Simulation summary

| Compound | Case | Functional | Remark | Result |
|---|---|---|---|---|
| vacuum-separated ZrO2 (011) slab containing 8 cation planes and constructed from the non-centrosymmetric orthorhombic structure (space group Pca2_1) | polar axis c, with 2 × (OH⁻ added on the positive face and H⁺ added on the negative face) per 38 Å² cell | r2SCAN+rVV10 | not checked against measurements; sensitive to the arrangement of H; the k-mesh can miss a band edge | bulk-referenced electron affinity (positive polarization face) 1.48 eV; electron affinity of the P− face measured from the bulk EC 0.92 eV |
| isolated slab with 5 metal-atom layers built from bulk P42/nmc HfO2 in the (101) orientation | indexed on a 3.6 × 3.6 × 5.2 Å cell, with 4 H2O taken up on each face per 45 Å² cell | r2SCAN+rVV10 | not checked against measurements; it may have no barrier to the lower form; some molecules are loosely bound and turn easily; sensitive to the arrangement of H; only metastable; the k-mesh can miss a band edge | electron affinity (EA) from the bulk conduction band minimum, higher-vacuum-level face 1.31 eV; electron affinity from the bulk CBM at the surface with the lower vacuum level 1.07 eV |
| vacuum-separated Hf0.5Zr0.5O2 (010) slab containing 6 cation planes and constructed from the non-centrosymmetric orthorhombic structure (space group Pca2_1) | polar axis c, Hf and Zr in alternate planes, in-plane lattice relaxed, with areas as cut, bare | HSE06 on r2SCAN+rVV10 geometries | not checked against measurements; the k-mesh can miss a band edge | EA (bulk band edge, mean of both faces) 2.86 eV |